Within HSE06-D3(BJ)//r2SCAN+rVV10, the reaction O-H* + MoCp2H2 → O-MoH2(C5H5)* + CpH (MoCp2H2 = bis(cyclopentadienyl)dihydridomolybdenum) on amorphous HfO2 film surface with an areal OH density of 6.7/nm² (A = 1.19 nm² per cell) (remark: not checked against measurements; one patch of a glass that a learned potential made) is found to have a reaction energy (from the separated reactants to the adsorbed products) of 0.11 eV, a reaction energy (from the separated reactants to the separated products) of 1.35 eV, a reaction energy (from the separated reactants to the separated products, with the surface annealed) of 0.61 eV and a desorption energy of the gaseous product of 1.25 eV.